| Formula | Symmetry | Method | Result |
|---|---|---|---|
| AgRbTe | P6₃/mmc | r²SCAN+rVV10 | mean onsite force constant of the rubidium atoms 29 N/m; mean onsite force constant of the silver atoms 53 N/m; mean onsite force constant of the tellurium atoms 81 N/m |
| Ba₂NbO₆Rh | Fm3̄m | r2SCAN | mean onsite force constant of the barium atoms 120 N/m; mean onsite force constant of the rhodium atoms 425 N/m; mean onsite force constant of the niobium atoms 438 N/m; mean onsite force constant of the oxygen atoms 189 N/m |
| Cs3PO4 | Pnma | r2SCAN | mean onsite force constant of the cesium atoms 42 N/m; mean onsite force constant of the phosphorus atoms 942 N/m; mean onsite force constant of the oxygen atoms 275 N/m |
| Ga₂O₄V | Imma | r²SCAN+U | mean onsite force constant of the gallium atoms 278 N/m; mean onsite force constant of the vanadium atoms 303 N/m; mean onsite force constant of the oxygen atoms 225 N/m |
| Cu₂GeO₃ | Cc | r2SCAN | mean onsite force constant of the copper atoms 104 N/m; mean onsite force constant of the germanium atoms 512 N/m; mean onsite force constant of the oxygen atoms 241 N/m |
| TiAl3-type Pd₃V | - | r2SCAN | mean onsite force constant of the vanadium atoms 96 N/m; mean onsite force constant of the palladium atoms 150 N/m |
| C₂RhU₂ | I4/mmm | r2SCAN | mean onsite force constant of the uranium atoms 218 N/m; mean onsite force constant of the rhodium atoms 120 N/m; mean onsite force constant of the carbon atoms 134 N/m |
| DyNaNiO₆W | P2₁ | r²SCAN+U | mean onsite force constant of the sodium atoms 58 N/m; mean onsite force constant of the dysprosium atoms 230 N/m; mean onsite force constant of the nickel atoms 185 N/m; mean onsite force constant of the tungsten atoms 704 N/m; mean onsite force constant of the oxygen atoms 228 N/m |
| AlBaGaS₄ | P4/nbm | r²SCAN+rVV10 | mean onsite force constant of the barium atoms 68 N/m; mean onsite force constant of the gallium atoms 189 N/m; mean onsite force constant of the aluminum atoms 222 N/m; mean onsite force constant of the sulfur atoms 138 N/m |
| C₄H₁₀CdCl₄F₆N₂ | C2/c | r²SCAN+rVV10 | mean onsite force constant of the nitrogen atoms 952 N/m; mean onsite force constant of the hydrogen atoms 240 N/m; mean onsite force constant of the cadmium atoms 96 N/m; mean onsite force constant of the carbon atoms 844 N/m; mean onsite force constant of the chlorine atoms 54 N/m; mean onsite force constant of the fluorine atoms 277 N/m |
| B₃O₆Sb | C2 | r2SCAN | mean onsite force constant of the antimony atoms 290 N/m; mean onsite force constant of the boron atoms 600 N/m; mean onsite force constant of the oxygen atoms 410 N/m |